Calculated properties

LiSrN (P42/mmc)
functional: r2SCAN+rVV10
volume: 17.9 Å³ per atom

GeMgNiZn (F-43m)
functional: r2SCAN
volume: 14.2 Å³ per atom